Calculated properties

When Sn(NMe2)4 adsorbed on bare θ-TaN(0001), ending in Ta (coverage 1.12 per nm², reacted: split into SnC6H16N3 (on Ta), C2H5N (on Ta) and 3 × H (on Ta), 1 Sn-N and 3 C-H bonds opened) is calculated with vdW-DF2 (remark: the same calculation in r2SCAN+rVV10 missed its lab check; the surface is metastable, as it has a lower form; other products may be lower), the reactive adsorption energy from the gas (negative if exothermic) is -6.23 eV.

When InMe3 adsorbed on bare amorphous Al2O3 (coverage 0.90 per nm², reacted: split into InC2H6 (on O) and CH3 (on Al), 1 In-C bond opened) is calculated with RPBE-D3//r2SCAN+rVV10 (remark: not checked against measurements; one small patch, and a learned potential made the glass; other products may be lower), the reactive adsorption energy from the gas (negative if exothermic) is -1.97 eV.

We ran vdW-DF2 on PH3 adsorbed on bare IrO2(110) (coverage 0.83 per nm², reacted: split into PH2 (on Ir and O) and H (on Ir), 1 P-H bond opened) (remark: the same calculation in r2SCAN+rVV10 missed its lab check; the thin slab distorts; other products may be lower) and found that its reactive adsorption energy from the gas (negative if exothermic) is -1.71 eV.

When SiMe3Cl adsorbed on bare amorphous HfO2 (coverage 0.84 per nm², reacted: split into SiC3H9 (on O) and Cl (on Hf), 1 Si-Cl bond opened) is calculated with ωB97M-V//r2SCAN+rVV10 (remark: not checked against measurements; one small patch, and a learned potential made the glass; other products may be lower), the reactive adsorption energy from the gas (negative if exothermic) is -3.16 eV.

We ran rev-vdW-DF2 on CCTBA/clean Al(111) (coverage 0.91 per nm², reacted: 2 of its O on 2 Al, 2 of its Co on 1 Al, 2 of its C on 1 Al, rearranged, and in the adsorbate 1 C-C bond formed, and in the surface 6 Al-Al bonds opened) (remark: the same calculation in r2SCAN+rVV10 missed its lab check; other products may be lower) and found that its reactive adsorption energy from the gas (negative if exothermic) is -2.04 eV.

When Sn(NMe2)4 adsorbed on hydroxylated rutile SnO2(110), with 4.7 terminal OH and 4.7 bridging OH per nm² (coverage 0.78 per nm², reacted: SnC8H25N4 (with H from the surface, on O)) is calculated with ωB97M-V//r2SCAN+rVV10 (remark: not checked against measurements; depends on the slab's thickness; other products may be lower), the reactive adsorption energy from the gas (negative if exothermic) is -1.85 eV.

When hexafluorobutadiene adsorbed on GaN(0001), with OH on three in four of the top Ga atoms and H2O on the rest (coverage 0.95 per nm², reacted: split into C4H2OF5 (with H2O from the surface, on O) and F (on Ga), 1 C-F bond opened) is calculated with r2SCAN+rVV10 (remark: not checked against measurements; the slab has an unscreened polarization field; the surface is metastable, as it has a lower form; other products may be lower), the reactive adsorption energy from the gas (negative if exothermic) is -2.95 eV.

We ran rev-vdW-DF2//r2SCAN+rVV10 on hexafluorobutadiene adsorbed on fluorinated bixbyite Y2O3(111), with 3.1 bridging F per nm² (coverage 0.52 per nm², reacted: split into C4F4 (on O and Y) and 2 × F (on Y), 2 C-F bonds opened) (remark: not checked against measurements; other products may be lower) and found that its reactive adsorption energy from the gas (negative if exothermic) is -3.18 eV.

When GaMe3 adsorbed on bare diamond(100), with symmetric dimers (2×1) (coverage 0.99 per nm², reacted: split into GaCH3 (on C) and 2 × CH3 (on C), 2 Ga-C bonds opened) is calculated with ωB97M-V//r2SCAN+rVV10 (remark: the same calculation in r2SCAN+rVV10 missed its lab check; other products may be lower), the reactive adsorption energy from the gas (negative if exothermic) is -5.46 eV.

We ran RPBE-D3//r2SCAN+rVV10 on O2/β-Si3N4(10-10) with 4.5 NH2 and 4.5 NH per nm² (coverage 0.76 per nm², reacted: split into O (on Si) and NOH2 (with NH2 from the surface, unbound), 1 O-O bond opened) (remark: not checked against measurements; other products may be lower) and found that its reactive adsorption energy from the gas (negative if exothermic) is -0.32 eV.

When BCl3 adsorbed on GaAs(110), with one OH on each top Ga and one H on each top As (coverage 0.74 per nm², reacted: split into BOHCl2 (with OH from the surface, unbound) and Cl (on Ga), 1 B-Cl bond opened) is calculated with rev-vdW-DF2//r2SCAN+rVV10 (remark: not checked against measurements; the surface is metastable, as it has a lower form; other products may be lower), the reactive adsorption energy from the gas (negative if exothermic) is -2.18 eV.

When atomic N adsorbed on α-cristobalite SiO2(101) with 4.9 Cl per nm² (coverage 0.61 per nm², reacted: NCl (with Cl from the surface, on Si)) is calculated with rev-vdW-DF2//r2SCAN+rVV10 (remark: not checked against measurements; other products may be lower), the reactive adsorption energy from the gas (negative if exothermic) is -1.83 eV.

When (benzene)(1,3-cyclohexadiene)ruthenium adsorbed on Ru(0001), with a quarter layer of O in hcp hollows (2×2) (coverage 0.99 per nm², reacted: split into RuC6H8 (on O and Ru) and C6H6 (unbound), 6 Ru-C bonds opened) is calculated with rev-vdW-DF2 (remark: not checked against measurements; other products may be lower), the reactive adsorption energy from the gas (negative if exothermic) is -1.93 eV.

When InMe3 adsorbed on bare TiC(100) (coverage 0.82 per nm², reacted: split into InC2H6 (on C) and CH3 (on C and Ti), 1 In-C bond opened) is calculated with r2SCAN+rVV10 (remark: this method missed its lab check; other products may be lower), the reactive adsorption energy from the gas (negative if exothermic) is -1.92 eV.